DFT results

With PET-OMat-S (machine-learned potential), we obtain for InBP2 in P3m1 (+0.75% biaxial strain in the (0001) plane) a strain energy of 0.686 meV/atom and an average in-plane stress (tensile positive) of 0.861 GPa.
With SevenNet-l3i5 (machine-learned potential), we obtain for Co$_{4}$ZnSi$_{3}$ in R3 (ε$_{biax}$ = -1.6% in the (0001) plane) a strain energy of 6.150 meV/atom and an average in-plane stress (tensile positive) of -5.552 GPa.
Calculations on Zr$_{3}$GeO$_{8}$ in I$\bar{4}$2m (under +1.2% shear between [001] and [110]) with N12 yield a strain energy of 0.118 meV/atom and a τ of 0.315 GPa.
With rigid-ion Morse (force field), we obtain for Zn$_{2}$SiO$_{4}$-V in Imma (ε$_{biax}$ = -1.5% in the (001) plane) a strain energy of 4.553 meV/atom and an average in-plane stress (tensile positive) of -5.229 GPa.
Calculations on orthorhombic Bi$_{2}$Se$_{3}$ (ε$_{biax}$ = -0.75% in the (001) plane) with GFN1-xTB (tight binding) (remark: doubtful: it relaxed to a cell whose proportions differ from the given one's by over 8%) yield a strain energy of 0.857 meV/atom and an average in-plane stress (tensile positive) of -0.715 GPa.
Calculations on Rh$_{2}$CoPtAl$_{4}$ in R$\bar{3}$m (ε$_{biax}$ = -2% in the (0001) plane) with MACE-MPA-0 (machine-learned potential) yield a strain energy of 12.44 meV/atom and an average in-plane stress (tensile positive) of -7.615 GPa.
With r2SCAN, we obtain for SnSb$_{2}$O$_{6}$ in C2/c (ε$_{biax}$ = -2.4% in the (001) plane) a strain energy of 12.03 meV/atom and an average in-plane stress (tensile positive) of -6.172 GPa.
With PET-OMAD-S+D3(BJ) (machine-learned potential), we obtain for AlAsSiS in P3m1 (ε$_{biax}$ = +0.5% in the (0001) plane) (remark: doubtful: it relaxed to a cell whose proportions differ from the given one's by over 8%) a strain energy of 0.399 meV/atom and an average in-plane stress (tensile positive) of 0.650 GPa.
With r2SCAN+D3(BJ), we obtain for C8H16N2O8S2 in P-1 (-1.5% uniaxial strain along [001], other dimensions held) a strain energy of 0.159 meV/atom and a uniaxial normal stress (compression negative) of -0.484 GPa.
With r2SCAN, we obtain for Ga$_{6}$AlN$_{3}$As$_{4}$ in Imm2 (under +3.38% shear between [010] and [001]) a strain energy of 4.334 meV/atom and a τ of 2.380 GPa.
With SevenNet-l3i5 (machine-learned potential), we obtain for TiHf2NbO8 in Cm (-1.2% uniaxial strain along [001]) a strain energy of 1.198 meV/atom and a uniaxial normal stress (compression negative) of -2.371 GPa.
Calculations on In$_{2}$B$_{3}$N$_{4}$As in Imm2 (ε$_{biax}$ = +4.5% in the (001) plane) with r2SCAN+D3(BJ) yield a strain energy of 45.13 meV/atom and an average in-plane stress (tensile positive) of 13.46 GPa.
With PET-MAD-S 1.6 (machine-learned potential), we obtain for ZrTa$_{5}$B$_{6}$ in C2/m (ε$_{biax}$ = +1% in the (001) plane) a strain energy of 3.868 meV/atom and an average in-plane stress (tensile positive) of 4.789 GPa.
With PET-OMat-S (machine-learned potential), we obtain for Ba$_{2}$MgAgAl$_{4}$ in C2/m (-1.6% uniaxial strain parallel to [010]) a strain energy of 1.213 meV/atom and a uniaxial normal stress (compression negative) of -0.821 GPa.
Calculations on LuZnPO in R$\bar{3}$m (+2.4% uniaxial strain parallel to [0001]) with r2SCAN yield a strain energy of 4.805 meV/atom and a uniaxial normal stress (compression negative) of 4.116 GPa.
Calculations on Ba$_{4}$Hf$_{3}$S$_{10}$ in I4/mmm (under +3.6% shear between [100] and [001]) with MACE-MPA-0+D3(BJ) (machine-learned potential) yield a strain energy of 2.288 meV/atom and a τ of 0.812 GPa.
Calculations on NbPtCu$_{4}$ in F$\bar{4}$3m ((001) biaxial strain, ε$_{∥}$ = +3.6%, ε$_{⊥}$ = 0) with PET-MAD-S 1.6 (machine-learned potential) yield a strain energy of 41.73 meV/atom and an average in-plane stress (tensile positive) of 13.21 GPa.
Calculations on CrSi in P2$_{1}$3 (ε$_{biax}$ = -1.5% in the (111) plane) with r2SCAN (remark: doubtful) yield a strain energy of 7.677 meV/atom.
Calculations on HfCo2NiSi5 in P3m1 (-1.6% uniaxial strain along [0001]) with MACE-MPA-0 (machine-learned potential) yield a strain energy of 2.132 meV/atom and a uniaxial normal stress (compression negative) of -3.044 GPa.
Calculations on RuFeP$_{2}$ in P2$_{1}$/m (ε$_{biax}$ = +0.5% in the (001) plane) with PET-OMat-S (machine-learned potential) yield a strain energy of 0.688 meV/atom and an average in-plane stress (tensile positive) of 1.757 GPa.
With EAM (force field), we obtain for Ta$_{6}$W in C2/m (ε$_{biax}$ = +3% in the (010) plane) a strain energy of 25.03 meV/atom and an average in-plane stress (tensile positive) of 7.560 GPa.
Calculations on In$_{6}$NSb$_{2}$PAs$_{2}$ in Cm (ε$_{biax}$ = +2.4% in the (001) plane) with MACE-MPA-0 (machine-learned potential) yield a strain energy of 7.373 meV/atom and an average in-plane stress (tensile positive) of 1.730 GPa.
With rev-vdW-DF2, we obtain for Bi$_{2}$Se$_{2}$Te in R3m (ε$_{biax}$ = +1% in the (0001) plane) a strain energy of 1.201 meV/atom and an average in-plane stress (tensile positive) of 0.706 GPa.
Calculations on ordered NiSi$_{0.25}$Ge$_{0.75}$ in Pm (ε$_{biax}$ = -1.5% in the (010) plane) with MACE-MPA-0 (machine-learned potential) yield a strain energy of 2.221 meV/atom and an average in-plane stress (tensile positive) of -1.792 GPa.